Computed values

1. CuMn$_{2}$O$_{4}$ (Imma, no. 74): r²SCAN theoretical band gap 0.22 eV
2. YAgTe$_{2}$ (P$\bar{4}$2$_{1}$m, no. 113): the study of doping limits (r2SCAN+rVV10, against HSE06's band edges) n-type doping limit below the conduction-band bottom 0.572 eV, p-type doping limit above the valence-band top -0.11 eV